Computed values

Formula, Space group, Case, Theory, Remark, Largest host-atom relaxation distance [Å]
tetragonal Fe4CoAl5, "P4/mmm, no. 123", "neutral point defect O(i), 40-atom simulation cell", r2SCAN, doubtful, 0.449
monoclinic MgZn7SSe7, "Cm, no. 8", "neutral point defect Cu(i), 32-atom simulation cell", PBEsol, -, 0.223
tetragonal ZrWN, "P4/nmm, no. 129", "neutral point defect N(i), 24-atom simulation cell", r2SCAN, -, 0.485
tetragonal Sr2IrCu3Ga4, "P-4m2, no. 115", "neutral point defect Xe(i), 30-atom simulation cell", r2SCAN, -, 1.460
cubic V6MnIn, "Pm-3, no. 200", "neutral point defect Vac(V), 32-atom simulation cell", r2SCAN, -, 0.478
trigonal Sc3Zr3MnAs2, "P31m, no. 157", "neutral point defect Zr(i), 27-atom simulation cell", PBEsol, -, 1.435
trigonal Hf2Zr2SSe7, "P3m1, no. 156", "neutral point defect Hf(i), 48-atom simulation cell", r2SCAN+D3(BJ), -, 0.077
TiSn3S4Te4, C2/m, "neutral Te interstitial, 36-atom cell", r2SCAN, -, 0.261